Within GLLB-SC, a 2D form of ordered MoSe0.5S1.5 (uniaxial Δa/a0 = -1.2%, with a the shortest lattice vector) is found to have an effective mass of electrons of 0.55 m_e. Within DFT (PBEsol), NaAgTa2O6 (sodium silver tantalum oxide) (#146) (under an applied pressure of 2 GPa) is found to have an effective mass of electrons of 0.46 m_e. alpha-MgSO4 (-1.5% (001) biaxial strain) was studied in DFT (r2SCAN), where its effective mass of electrons equals 0.50 m_e. Within DFT (PBEsol), Al3P2As (#156) is found to have an effective mass of electrons of 0.32 m_e. Sc2Te2ClI (P3m1) was studied in GLLB-SC, where its effective mass of electrons equals 0.73 m_e. tetragonal perovskite TiPbO3 (under an applied pressure of 16 GPa) was studied in AM05 (remark: doubtful), where its effective mass of electrons equals 0.61 m_e. Within DFT (PBE), CrO3 (chromium oxide) (#40) (biaxially strained by -3.6% in the (001) plane, cell otherwise fixed) (remark: doubtful: the k-points may have missed a band edge, or a crossing of bands) is found to have an effective mass of electrons of 4.72 m_e. Within DFT (PBE), NaLaTi2O6 (sodium lanthanum titanium oxide) (#38) is found to have an effective mass of electrons of 0.88 m_e. Hf2SnO6 (hafnium tin oxide) (#164) was studied in DFT (PBEsol), where its effective mass of electrons equals 0.59 m_e. In2GeSiO7 (#8) (biaxially strained by +3.6% in the (001) plane, cell otherwise fixed) was studied in PBE+D3, where its effective mass of electrons equals 0.26 m_e. GaB2N2P (Cm) (at 15 GPa) was studied in GLLB-SC, where its effective mass of electrons equals 0.82 m_e. Within DFT (PBE), Sc3InN4 (C2/m) (+1.6% biaxial strain in the (100) plane) is found to have an effective mass of electrons of 0.47 m_e. InGaN2 (Pmn21) (+2% biaxial strain in the (001) plane) was studied in GLLB-SC, where its effective mass of electrons equals 0.08 m_e. CdInGaSe4 (I-4) (-4.5% biaxial strain in the (110) plane, other dimensions held) was studied in DFT (PBE), where its effective mass of electrons equals 0.11 m_e. Y3Si6N11 (P4bm) (+2% uniaxial strain along [001], other dimensions held) was studied in mBJ, where its effective mass of electrons equals 0.96 m_e. Within DFT (PBE), Pb2TiSnO6 (lead titanium tin oxide) (#123) (remark: doubtful) is found to have an effective mass of electrons of 0.76 m_e.